Calculated properties

[PBEsol] FeCo2 in C2/c, No. 15: density of states within about 0.2 eV of the Fermi energy = 1.119 states/eV per atom, spin polarization P close to the Fermi level = -46.51 %, largest single-site spin moment (m_max) = 2.515 μB